rev-vdW-DF2 gives Ti(NH2)(HI)I on N/Ti-terminated TiN(100) (remark: some starts fell apart, so it may be short-lived) a shortest bond from adsorbate Ti to surface N of 1.93 Å, a shortest bond from adsorbate Ti to surface Ti of 2.78 Å, a shortest bond from adsorbate I to surface Ti of 3.04 Å, a shortest bond from adsorbate N to surface Ti of 2.22 Å, a longest Ti-I bond length within the adsorbate of 2.79 Å and a I-H bond length within the adsorbate of 1.77 Å.